Computed values

* reaction Al(CH3CH(CH2)CH3)2(CH3)* → Al(CH3CH(CH2)CH3)(CH3)* + CH3CH(CH2)CH3* on Al-terminated Al3Ta(110): harmonic transition-state theory on rev-vdW-DF2 (remark: this method missed its lab check on barriers; the saddle has no imaginary mode on a rigid slab; the path may not begin at the reactant's pose) log10(k_rev/s⁻¹) at 300 °C, per site at unit coverages 9.7, base-10 logarithm of the reactive sticking coefficient at 300 °C 0.0